First-principles data

Crystal	Symmetry	Theory	Bulk modulus [GPa]
tetragonal Sr3CdIn2	P4/mmm, No. 123	PET-OMat-S (machine-learned potential)	27
monoclinic La3YTe4F4	P2/m, No. 10	GGA-PBEsol	54
tetragonal ScZr2Al	I-4m2, No. 119	GGA-PBEsol	91
trigonal NbW3MoC5	P3m1, No. 156	PET-OMat-S (machine-learned potential)	346